Simulation summary

Formula; Space group; Case; Theory; Remark; Surface energy [J/m2]
Mn2FeOsO6; R3; (10-17) surface; r²SCAN+U; -; 1.15
Nb1 Si1 Zr1; Pnma; (201) face; r2SCAN; -; 2.46
Fe5 Mn2; P-1; (1-22) face; r2SCAN; -; 2.22
Ca1 Mn1 O6 Y1 Zr1; Cc; (110) face; r2SCAN; -; 1.25
Al8 Ir1 Rh7; Pm-3m; (321) face; r2SCAN; -; 2.29
Mn1 Nb2; P4_2/mnm; (201) face; r2SCAN; -; 2.47
Si1 W4; I4/m; (310) face; r2SCAN; -; 3.00
rock-salt RbF; Fm-3m; (210) surface; r2SCAN; -; 0.31
Ge2 O6 Pb1; P-31m; (11-21) face; r2SCAN; -; 1.40
β-MnO2; P42/mnm; (310) surface; r²SCAN+U; may be polar; 1.56
As2 Ba1 Hg2 O8; P-1; (010) face; r2SCAN; -; 0.42
Mn3 N1; P6_322; (11-22) face; r2SCAN; -; 1.59
FePO4; I41/amd; (100) surface; r²SCAN+U; -; 0.60
Ge3 O8 Re1; Pmn2_1; (011) face; r2SCAN; perhaps lowered by a distortion; 1.29
Ru1 Zr4; I4/m; (100) face; r2SCAN; -; 1.77
Mg2 O4 Si1; P-3m1; (10-10) face; r2SCAN; -; 1.64